Crystal & Symmetry & System & Method & Result \\
\hline
ZnHgWO$_{4}$ & Cc & - & N12-SX & computed E$_{gap}$ 2.88 eV \\
ordered CaTe$_{0.2}$Se$_{0.8}$ & Immm & under an applied pressure of 1.5 GPa & r2SCAN & total (electronic + ionic) dielectric constant 11.0 \\